DFT results

orthorhombic BaAg₂SnSe₄ (No. 40) was studied in r²SCAN, where its elastic shear modulus equals 16 GPa and its Young's modulus equals 41 GPa.